Relaxed structures from a DFT study of the reaction O-H* + Ta(NMe2)5 → O-Ta(NMe2)4* + HNMe2 (first ligand exchange) on hydroxylated monoclinic ZrO2(-111), with 2.3 terminal OH, 2.3 bridging OH and 2.3 H2O per nm²

They can include metastable forms and reference structures, such as a clean host or a free molecule. Learned potentials proposed many of the starting structures, and made any amorphous part.

A slab (C8H47N4O84TaZr36), relaxed in r2SCAN+rVV10 with the first 54 atoms held:
180
Lattice="11.9703 0 0 -4.9808 11.1149 0 0 0 30" pbc="T T F"
H 5.86 0.413 6.001
H 0.212 4.119 6
H 6.529 7.819 6
H 2.756 1.686 6.136
H 9.077 5.382 6.142
H 3.428 9.094 6.138
O 3.111 2.58 6.241
H 2.304 3.185 6.204
O -2.541 6.278 6.242
H 8.622 6.88 6.203
O 3.781 9.988 6.242
H 2.974 10.592 6.203
O 6.649 0.411 6.551
O 0.999 4.117 6.552
O 7.317 7.815 6.551
H 7.423 2.475 6.791
H 1.771 6.178 6.793
H -3.879 9.885 6.791
O 7.936 3.178 7.227
O 2.284 6.882 7.227
O -3.366 10.587 7.227
O 10.723 0.509 7.805
O 5.073 4.215 7.805
O -0.578 7.92 7.805
O 4.259 0.51 7.94
O -1.391 4.214 7.941
O 4.928 7.92 7.941
Zr 9.599 2.321 8.351
Zr 3.822 2.596 8.441
Zr 3.948 6.026 8.35
Zr -1.828 6.301 8.441
Zr -1.702 9.731 8.35
Zr 4.492 10.006 8.441
O 8.315 0.715 8.514
O 2.665 4.42 8.515
O -2.986 8.125 8.513
Zr 6.312 0.16 8.611
O 1.773 2 8.566
Zr 0.662 3.865 8.612
O 8.094 5.705 8.568
Zr 6.982 7.569 8.611
O 2.442 9.41 8.565
Zr 0.514 0.441 8.912
Zr 6.833 4.146 8.912
Zr 1.183 7.851 8.912
O 5.869 2.146 9.228
O 0.219 5.851 9.228
O 6.539 9.556 9.228
O -0.573 2.288 9.497
O 5.747 5.994 9.497
O 0.096 9.698 9.497
O 8.567 3.174 9.825
O 2.917 6.88 9.825
O -2.733 10.584 9.825
O 3.772 2.891 10.5
O -1.879 6.595 10.494
O 4.437 10.294 10.491
O 6.672 0.201 10.885
O 1.025 3.905 10.882
O 7.342 7.605 10.876
O 0.22 0.334 11.046
O 6.543 4.037 11.048
O 0.889 7.743 11.047
Zr 5.506 2.048 11.411
Zr -0.131 5.747 11.403
Zr 6.188 9.448 11.394
O 4.25 0.456 11.668
Zr -0.258 2.345 11.655
O -1.403 4.163 11.657
Zr 6.063 6.047 11.659
O 4.919 7.867 11.672
Zr 0.412 9.753 11.666
O 9.73 1.734 11.832
Zr 8.591 3.558 11.842
O 4.084 5.441 11.83
Zr 2.935 7.259 11.847
O -1.566 9.143 11.83
Zr -2.711 10.963 11.846
Zr 8.469 0.142 12.072
Zr 2.828 3.857 12.092
Zr -2.828 7.557 12.075
O 1.787 1.86 12.442
O 8.105 5.564 12.447
O 2.451 9.262 12.453
O 7.309 1.998 12.628
O 1.658 5.705 12.616
O -3.993 9.404 12.604
O 4.583 3.012 13.005
O -1.076 6.715 12.989
O 5.24 10.415 12.974
O -0.265 2.686 13.684
O 6.051 6.373 13.691
O 0.4 10.08 13.702
O 8.911 3.611 13.998
O 3.244 7.299 14.012
O -2.391 11.007 13.999
O 8.112 0.031 14.223
O 2.47 3.758 14.237
O -3.192 7.451 14.226
Zr 1.492 1.75 14.566
Zr 7.815 5.461 14.588
Zr 2.161 9.152 14.603
Zr 7.654 2.019 14.832
Zr -3.632 9.43 14.849
O 0.244 0.182 14.924
O 0.007 5.15 14.93
Zr 2.014 5.712 14.881
O 6.327 8.876 14.938
O 5.671 1.456 14.979
O 6.587 3.877 14.971
Zr -1.124 7.018 15.035
O 0.913 7.576 15.014
Zr 5.183 10.701 15.01
Zr 4.54 3.297 15.085
Zr -1.28 3.574 15.16
Zr 5.04 7.281 15.159
Zr -0.604 10.969 15.193
O 9.7 1.663 15.537
O -1.593 9.074 15.535
O 3.251 1.704 15.619
O 4.068 5.385 15.598
O -2.399 5.409 15.688
O 3.935 9.1 15.694
O 6.731 6.478 16.245
O 1.115 10.143 16.234
O 0.394 2.709 16.268
H 7.231 7.212 16.65
H 0.909 3.426 16.687
H 1.612 10.863 16.664
O 7.442 1.513 16.95
O 1.645 5.355 16.936
O -3.977 9.15 16.918
H 8.355 1.318 17.203
O 5.927 10.765 17.231
H 11.311 0.531 17.256
O 5.219 3.182 17.282
H 0.338 6.251 17.284
O -0.539 6.754 17.277
H 6.71 10.131 17.267
H 3.912 1.248 17.44
H 5.228 4.131 17.475
H 2.431 5.386 17.489
H -3.176 9.164 17.452
H 9.812 4.014 17.64
H -1.18 6.164 17.691
H -0.925 10.603 17.848
H 8.325 5.755 18.05
C 4.012 0.527 18.245
H 9.615 2.426 18.427
C 9.425 3.492 18.538
N 8.024 3.788 18.727
H 2.317 10.5 18.688
H 3.069 0.579 18.817
Ta 6.53 2.349 18.774
C 7.887 5.223 18.903
H 4.064 10.705 18.934
H 6.84 5.515 18.971
N 5.159 0.826 19.057
H 10.04 3.857 19.377
C 3.074 10.859 19.384
H 3.722 2.983 19.471
N 7.84 1.145 19.716
H 8.405 5.572 19.811
H 0.12 10.056 20.023
N 5.643 3.468 20.193
C 5.099 0.015 20.26
C 4.193 3.509 20.299
H 3.835 4.55 20.295
H 3.026 10.234 20.286
H 9.744 1.26 20.631
H 4.169 0.218 20.811
C 8.693 1.521 20.826
H 5.936 0.23 20.921
H 8.636 2.59 21.02
H 3.85 3.055 21.239
H 7.313 4.205 21.234
H 5.911 5.287 21.248
C 6.228 4.234 21.273
H 8.396 0.991 21.742
H 5.911 3.826 22.243

A slab (C8H47N4O84TaZr36), relaxed in r2SCAN+rVV10 with the first 54 atoms held:
180
Lattice="11.9703 0 0 -4.9808 11.1149 0 0 0 30" pbc="T T F"
H 5.86 0.413 6.001
H 0.212 4.119 6
H 6.529 7.819 6
H 2.756 1.686 6.136
H 9.077 5.382 6.142
H 3.428 9.094 6.138
O 3.111 2.58 6.241
H 2.304 3.185 6.204
O -2.541 6.278 6.242
H 8.622 6.88 6.203
O 3.781 9.988 6.242
H 2.974 10.592 6.203
O 6.649 0.411 6.551
O 0.999 4.117 6.552
O 7.317 7.815 6.551
H 7.423 2.475 6.791
H 1.771 6.178 6.793
H -3.879 9.885 6.791
O 7.936 3.178 7.227
O 2.284 6.882 7.227
O -3.366 10.587 7.227
O 10.723 0.509 7.805
O 5.073 4.215 7.805
O -0.578 7.92 7.805
O 4.259 0.51 7.94
O -1.391 4.214 7.941
O 4.928 7.92 7.941
Zr 9.599 2.321 8.351
Zr 3.822 2.596 8.441
Zr 3.948 6.026 8.35
Zr -1.828 6.301 8.441
Zr -1.702 9.731 8.35
Zr 4.492 10.006 8.441
O 8.315 0.715 8.514
O 2.665 4.42 8.515
O -2.986 8.125 8.513
Zr 6.312 0.16 8.611
O 1.773 2 8.566
Zr 0.662 3.865 8.612
O 8.094 5.705 8.568
Zr 6.982 7.569 8.611
O 2.442 9.41 8.565
Zr 0.514 0.441 8.912
Zr 6.833 4.146 8.912
Zr 1.183 7.851 8.912
O 5.869 2.146 9.228
O 0.219 5.851 9.228
O 6.539 9.556 9.228
O -0.573 2.288 9.497
O 5.747 5.994 9.497
O 0.096 9.698 9.497
O 8.567 3.174 9.825
O 2.917 6.88 9.825
O -2.733 10.584 9.825
O 3.77 2.9 10.494
O -1.875 6.599 10.491
O 4.441 10.308 10.49
O 6.675 0.197 10.878
O 1.026 3.908 10.879
O 7.342 7.607 10.875
O 0.219 0.338 11.048
O 6.54 4.04 11.048
O 0.891 7.74 11.049
Zr 5.515 2.045 11.396
Zr -0.124 5.746 11.399
Zr 6.183 9.451 11.397
O 4.249 0.457 11.649
Zr -0.257 2.35 11.669
O -1.399 4.163 11.652
Zr 6.062 6.051 11.664
O 4.915 7.865 11.654
Zr 0.414 9.753 11.655
Zr 8.592 3.558 11.847
O 4.087 5.437 11.844
O -1.563 9.146 11.841
Zr -2.714 10.972 11.84
O 9.741 1.736 11.85
Zr 2.937 7.25 11.854
Zr 8.468 0.151 12.073
Zr 2.814 3.858 12.088
Zr -2.832 7.562 12.062
O 1.785 1.867 12.44
O 8.11 5.564 12.439
O 2.463 9.261 12.443
O 7.312 2.003 12.607
O 1.659 5.7 12.632
O -3.992 9.41 12.599
O 4.558 2.987 12.983
O -1.078 6.703 12.98
O 5.228 10.401 12.979
O -0.242 2.723 13.708
O 6.071 6.418 13.692
O 0.432 10.116 13.682
O 8.937 3.613 14.013
O 3.263 7.308 14.024
O -2.381 11.027 13.987
O 8.109 0.047 14.228
O -3.182 7.464 14.212
O 2.462 3.753 14.255
Zr 1.508 1.748 14.584
Zr 7.826 5.461 14.575
Zr 2.18 9.159 14.574
Zr -3.635 9.436 14.846
O 0.245 0.165 14.869
Zr 7.68 2.031 14.861
O 6.57 3.893 14.888
Zr 2.026 5.725 14.934
O 0.922 7.593 14.919
O 5.679 1.462 14.981
Zr 4.526 3.307 15.021
O 0.027 5.178 15.011
Zr -1.138 7.022 15.001
O 6.332 8.871 14.977
Zr 5.183 10.714 15.017
Zr -0.603 10.996 15.145
Zr -1.262 3.574 15.203
Zr 5.048 7.282 15.185
O 9.713 1.664 15.544
O 4.091 5.357 15.524
O -1.584 9.101 15.521
O 3.264 1.68 15.691
O -2.385 5.431 15.673
O 3.927 9.123 15.679
O 0.402 2.588 16.244
O 6.769 6.424 16.253
O 1.044 10.098 16.287
H 7.281 7.14 16.672
H 1.563 10.786 16.735
O 7.359 1.868 16.939
O -3.954 9.173 16.919
O 1.766 5.665 17.05
H 0.71 2.989 17.086
H 11.298 0.55 17.239
O 5.208 3.303 17.208
H -0.649 4.986 17.234
O -0.407 7.303 17.23
H -0.1 8.222 17.152
O 5.934 10.774 17.224
H 6.077 2.787 17.252
H 0.425 6.763 17.269
H 6.726 10.154 17.264
H 5.404 4.228 17.41
H -3.148 9.163 17.444
H 8.162 1.863 17.468
H 5.041 7.456 17.713
H 3.248 7.601 17.699
H -1.454 3.452 17.752
H 2.785 2.194 17.944
C -0.883 4.353 18.083
C 4.113 7.327 18.305
H -1.606 4.909 18.699
N 0.322 3.977 18.777
Ta 2.168 5.074 18.811
H 6.111 5.799 18.793
N 4.011 5.977 18.809
C 3.044 2.143 19.002
H 4.066 1.747 19.058
H 4.206 8.081 19.103
H 2.371 1.423 19.494
H -0.567 2.175 19.457
C 5.253 5.6 19.453
N 2.955 3.441 19.634
H 5.245 4.543 19.708
C -0.056 3.068 19.85
H -0.541 6.104 19.819
N 1.519 6.332 20.216
H 0.812 2.747 20.418
H 5.436 6.177 20.375
H -0.067 7.713 20.359
H -0.758 3.549 20.549
C 0.124 6.639 20.487
H 2.213 8.2 20.93
C 3.352 3.396 21.027
H 3.409 6.889 20.972
H 4.379 3.02 21.137
C 2.356 7.124 21.102
H 3.304 4.387 21.482
H -0.134 6.381 21.524
H 2.7 2.725 21.605
H 2.085 6.928 22.149

A slab (C8H47N4O84TaZr36), relaxed in r2SCAN+rVV10 with the first 54 atoms held:
180
Lattice="11.9703 0 0 -4.9808 11.1149 0 0 0 30" pbc="T T F"
H 5.86 0.413 6.001
H 0.212 4.119 6
H 6.529 7.819 6
H 2.756 1.686 6.136
H 9.077 5.382 6.142
H 3.428 9.094 6.138
O 3.111 2.58 6.241
H 2.304 3.185 6.204
O -2.541 6.278 6.242
H 8.622 6.88 6.203
O 3.781 9.988 6.242
H 2.974 10.592 6.203
O 6.649 0.411 6.551
O 0.999 4.117 6.552
O 7.317 7.815 6.551
H 7.423 2.475 6.791
H 1.771 6.178 6.792
H -3.879 9.885 6.791
O 7.936 3.178 7.227
O 2.284 6.882 7.227
O -3.366 10.587 7.227
O 10.723 0.509 7.805
O 5.073 4.215 7.805
O -0.578 7.92 7.805
O 4.259 0.51 7.94
O -1.391 4.214 7.941
O 4.928 7.92 7.941
Zr 9.599 2.321 8.351
Zr 3.822 2.596 8.441
Zr 3.948 6.026 8.35
Zr -1.828 6.301 8.441
Zr -1.702 9.731 8.35
Zr 4.492 10.006 8.441
O 8.315 0.715 8.514
O 2.665 4.42 8.515
O -2.986 8.125 8.513
Zr 6.312 0.16 8.612
O 1.773 2 8.566
Zr 0.662 3.864 8.612
O 8.094 5.704 8.568
Zr 6.982 7.569 8.612
O 2.442 9.41 8.565
Zr 0.514 0.441 8.912
Zr 6.834 4.146 8.912
Zr 1.183 7.85 8.912
O 5.869 2.146 9.228
O 0.219 5.851 9.228
O 6.539 9.556 9.228
O -0.573 2.288 9.497
O 5.747 5.994 9.497
O 0.096 9.698 9.497
O 8.567 3.174 9.825
O 2.917 6.88 9.825
O -2.733 10.584 9.825
O 3.772 2.904 10.5
O -1.871 6.612 10.488
O 4.439 10.286 10.482
O 6.677 0.192 10.877
O 1.033 3.918 10.877
O 7.332 7.599 10.887
O 0.223 0.342 11.043
O 6.541 4.052 11.052
O 0.891 7.732 11.052
Zr 5.509 2.051 11.403
Zr -0.123 5.744 11.395
Zr 6.189 9.444 11.388
O 4.248 0.455 11.634
Zr -0.259 2.358 11.641
O -1.412 4.165 11.59
Zr 0.417 9.743 11.647
Zr 6.047 6.057 11.734
O 4.922 7.858 11.715
Zr 8.586 3.579 11.833
O 4.075 5.435 11.824
O -1.556 9.134 11.849
Zr -2.709 10.97 11.833
O 9.744 1.745 11.852
Zr 2.944 7.233 11.866
Zr 8.474 0.159 12.046
Zr 2.823 3.861 12.101
Zr -2.834 7.552 12.06
O 1.793 1.877 12.43
O 2.485 9.233 12.448
O 8.086 5.584 12.454
O 7.314 2.021 12.59
O 1.657 5.703 12.648
O -3.992 9.404 12.587
O 5.247 10.414 12.946
O 4.579 3.01 12.998
O -1.114 6.622 12.991
O 0.444 10.132 13.649
O -0.207 2.848 13.651
O 5.983 6.287 13.809
O 8.914 3.631 13.979
O -2.376 11.009 13.955
O 3.323 7.23 14.142
O 8.127 0.074 14.164
O -3.188 7.474 14.221
O 2.525 3.805 14.276
Zr 1.501 1.768 14.541
Zr 7.796 5.456 14.583
Zr 2.167 9.163 14.555
O 0.239 0.211 14.749
O 0.875 7.617 14.743
Zr 7.687 2.026 14.82
Zr -3.614 9.457 14.82
O 5.685 1.433 14.869
Zr 2.012 5.757 14.948
Zr -1.144 7.029 15.008
O 6.344 8.91 15.021
Zr 5.193 10.775 14.959
Zr 4.554 3.231 15.076
O 6.597 3.852 15.074
Zr -0.597 10.986 15.116
Zr -1.262 3.605 15.156
O 0.078 5.211 15.184
Zr 5.066 7.404 15.413
O 9.742 1.726 15.494
O -1.577 9.1 15.498
O 3.243 1.645 15.62
O 3.945 9.221 15.578
O -2.37 5.404 15.67
O 4.015 5.159 16.032
O 0.39 2.628 16.211
O 6.895 6.505 16.227
O 1.061 10.115 16.235
H 1.599 10.836 16.632
H 7.427 7.152 16.71
O 7.409 1.427 16.843
H 1.013 3.152 16.78
O -3.875 9.485 16.902
O 1.938 6.335 16.984
H 11.29 0.779 17.105
O 5.979 10.981 17.146
H 6.072 2.228 17.212
O 5.152 2.62 17.165
H 0.511 6.948 17.174
O -0.426 7.327 17.172
H -0.291 8.288 17.17
H 6.81 10.411 17.205
H 8.216 1.409 17.364
H -3.074 9.498 17.432
H 2.643 8.517 17.646
N 4.502 7.453 17.727
H 5.027 3.334 17.849
H 6.672 4.989 17.858
H 4.069 9.534 17.903
Ta 3.298 5.508 18.025
C 3.612 8.57 18.134
H 1.644 1.712 18.22
N 2.033 3.788 18.2
H 3.353 2.129 18.28
H 0.269 4.967 18.298
H 6.446 6.908 18.423
H 6.144 8.643 18.364
C 2.37 2.429 18.629
C 5.695 7.667 18.574
H 0.038 3.254 18.667
C 0.724 4.103 18.783
C 6.387 4.603 18.834
H 6.815 3.596 18.945
N 4.93 4.561 18.978
H 0.692 6.835 19.162
H 3.452 8.529 19.214
H 6.838 5.222 19.619
H 5.421 7.665 19.634
H 2.327 2.327 19.723
N 2.655 6.314 19.772
H 0.803 4.314 19.859
C 1.38 6.985 19.984
H 4.897 2.74 20.071
H 1.523 8.067 20.119
C 4.64 3.8 20.199
H 3.589 3.869 20.474
H 4.468 6.161 20.848
H 0.901 6.609 20.898
H 5.238 4.179 21.037
C 3.453 6.524 20.971
H 3.504 7.594 21.22
H 2.998 6.019 21.834

A slab (C8H47N4O84TaZr36), relaxed in r2SCAN+rVV10 with the first 54 atoms held:
180
Lattice="11.9703 0 0 -4.9808 11.1149 0 0 0 30" pbc="T T F"
H 5.86 0.413 6.001
H 0.212 4.119 6
H 6.529 7.819 6
H 2.756 1.686 6.136
H 9.077 5.382 6.142
H 3.428 9.094 6.138
O 3.111 2.58 6.241
H 2.304 3.185 6.204
O -2.541 6.278 6.242
H 8.622 6.88 6.203
O 3.781 9.988 6.242
H 2.974 10.592 6.203
O 6.649 0.411 6.551
O 0.999 4.117 6.552
O 7.317 7.815 6.551
H 7.423 2.475 6.791
H 1.771 6.178 6.793
H -3.879 9.885 6.791
O 7.936 3.178 7.227
O 2.284 6.882 7.227
O -3.366 10.587 7.227
O 10.723 0.509 7.805
O 5.073 4.215 7.805
O -0.578 7.92 7.805
O 4.259 0.51 7.94
O -1.391 4.214 7.941
O 4.928 7.92 7.941
Zr 9.599 2.321 8.351
Zr 3.822 2.596 8.441
Zr 3.948 6.026 8.35
Zr -1.828 6.301 8.441
Zr -1.702 9.731 8.35
Zr 4.492 10.006 8.441
O 8.315 0.715 8.514
O 2.665 4.42 8.515
O -2.986 8.125 8.513
Zr 6.312 0.16 8.611
O 1.773 2 8.566
Zr 0.662 3.865 8.612
O 8.094 5.705 8.568
Zr 6.982 7.569 8.611
O 2.442 9.41 8.565
Zr 0.514 0.441 8.912
Zr 6.833 4.146 8.912
Zr 1.183 7.851 8.912
O 5.869 2.146 9.228
O 0.219 5.851 9.228
O 6.539 9.556 9.228
O -0.573 2.288 9.497
O 5.747 5.994 9.497
O 0.096 9.698 9.497
O 8.567 3.174 9.825
O 2.917 6.88 9.825
O -2.733 10.584 9.825
O 3.769 2.906 10.502
O -1.875 6.595 10.494
O 4.44 10.306 10.49
O 6.675 0.217 10.888
O 1.027 3.904 10.891
O 7.346 7.605 10.873
O 0.22 0.338 11.047
O 0.889 7.739 11.05
O 6.548 4.037 11.055
Zr 5.488 2.061 11.433
Zr -0.121 5.741 11.401
Zr 6.188 9.45 11.39
O 4.238 0.45 11.63
Zr 0.412 9.761 11.65
Zr -0.253 2.352 11.66
O -1.405 4.166 11.658
Zr 6.066 6.048 11.659
O 4.921 7.87 11.659
O 9.725 1.741 11.837
Zr 8.591 3.56 11.849
O 4.091 5.443 11.848
Zr 2.939 7.259 11.842
O -1.562 9.14 11.843
Zr -2.714 10.967 11.841
Zr 8.463 0.153 12.069
Zr 2.854 3.838 12.126
Zr -2.825 7.553 12.071
O 2.454 9.279 12.425
O 1.783 1.861 12.456
O 8.11 5.565 12.456
O 1.667 5.696 12.628
O -3.996 9.401 12.602
O 7.301 2.005 12.671
O 4.559 2.963 13.017
O -1.079 6.699 12.989
O 5.234 10.42 12.97
O -0.27 2.699 13.693
O 6.071 6.39 13.688
O 0.434 10.153 13.675
O 8.899 3.615 14.01
O 3.247 7.357 13.982
O -2.386 10.995 13.976
O 8.117 0.046 14.235
O -3.174 7.462 14.236
O 2.461 3.742 14.302
Zr 1.515 1.753 14.587
Zr 7.808 5.465 14.601
Zr 2.173 9.169 14.565
Zr -3.628 9.441 14.838
O 0.247 0.196 14.917
Zr 7.625 2.031 14.852
Zr 2.017 5.745 14.859
O 0.905 7.608 14.932
O 6.334 8.907 14.925
O -0.002 5.176 14.974
Zr -1.136 7.004 15.028
Zr 5.194 10.706 14.997
O 5.685 1.479 15.117
O 6.594 3.887 15.062
Zr 5.038 7.297 15.148
Zr -1.28 3.582 15.16
Zr -0.613 10.978 15.166
Zr 4.503 3.345 15.257
O 4.047 5.472 15.503
O 9.677 1.686 15.589
O -1.579 9.098 15.574
O 3.228 1.6 15.696
O -2.4 5.406 15.706
O 3.94 9.117 15.694
O 6.746 6.533 16.238
O 1.095 10.107 16.249
O 0.382 2.711 16.283
H 7.244 7.281 16.621
H 1.638 10.853 16.582
H 0.904 3.426 16.693
O 1.692 5.426 16.923
O -3.986 9.156 16.912
H 8.544 1.146 16.985
O 7.582 1.283 17.104
H 11.343 0.568 17.206
O 4.694 3.453 17.23
H 6.747 10.165 17.242
O 5.961 10.8 17.221
H 0.399 6.387 17.28
O -0.404 6.997 17.256
H -0.034 7.888 17.322
H 2.51 5.341 17.425
H -3.177 9.143 17.433
H 8.166 5.242 17.745
H 5.068 2.734 17.759
H -1.676 4.282 18.026
H 4.022 0.786 18.206
H 6.708 4.448 18.316
H 2.478 10.021 18.296
H 4.173 9.566 18.366
H 0.479 10.869 18.36
C 7.742 4.689 18.585
N 8.524 3.484 18.824
C 4.843 0.486 18.879
C 9.95 3.72 18.906
H 10.504 2.779 18.957
C 3.345 9.973 18.953
Ta 7.612 1.801 19.206
N 5.618 1.644 19.292
N 8.67 0.166 19.492
H 7.742 5.352 19.462
H 3.903 2.825 19.606
H -0.592 11.106 19.749
H -1.751 4.33 19.78
H 3.118 9.277 19.772
H 5.713 10.84 19.82
C 4.818 2.532 20.131
C 9.818 0.076 20.377
H 5.368 3.442 20.37
H 10.045 1.046 20.819
H 4.542 2.033 21.069
N 7.714 2.235 21.177
H 8.512 4.174 21.178
H 4.646 10.476 21.19
H 6.864 0.359 21.63
C 8.172 3.414 21.875
C 7.247 1.248 22.136
H 7.368 3.848 22.489
H 9 3.178 22.562
H 8.057 0.933 22.808
H 6.444 1.655 22.766
